We ran HISS on P on Si's site next to a vacancy of Si in 4H-SiC (space group P63mc) (on the hexagonal site of Si and the quasi-cubic site of Si, net spin 3 μB at charge 0 and 2 μB at charge -1, in a metastable form at charge 0) (remark: such values missed their lab check) and found that its Eem for electron capture at q = 0 (vertical, if radiative) is 1.25 eV, its vertical optical ionization energy, electron to the conduction band, initial charge state -1 is 2.00 eV, its classical (Franck-Condon) emission energy for radiative hole capture at charge -1 is 1.68 eV and its vertical optical transition energy for hole ionization at q = 0 is 2.44 eV. We ran r2SCAN meta-GGA on Al on Si's site next to C on Si's site in α-quartz SiO2 (space group P3221) (net spin 2 μB at charge +1 and 1 μB at charge 0) (remark: such energies were too low in their lab check) and found that its Eem for electron capture at q = +1 (vertical, if radiative) is 5.94 eV and its vertical optical transition energy for hole ionization at q = +1 is 0.67 eV. When Cu on Ti's site in anatase TiO2 (space group I41/amd) (net spin 2 μB at charge -1 and 1 μB at charge -2) is calculated with r2SCAN meta-GGA (remark: the host also self-traps holes; such energies were too low in their lab check), the classical (Franck-Condon) emission energy for radiative hole capture at charge -2 is 0.48 eV and the vertical optical transition energy for hole ionization at q = -1 is 2.20 eV. When a complex of lanthanum at the hafnium position and carbon at the oxygen position in monoclinic HfO2 (space group P21/c) (on the O site with 3 Hf neighbours at a mean 2.08 Å, net spin 1 μB at charge +2 and 2 μB at charge +1, in a metastable form at charge +1) is calculated with HSE06 hybrid DFT (remark: it has rearranged away from the named sites; one charge is never the lowest (negative U); the host also self-traps holes; such energies were too low in their lab check), the classical (Franck-Condon) emission energy for radiative hole capture at charge +1 is 2.95 eV and the vertical optical transition energy for hole ionization at q = +2 is 5.06 eV.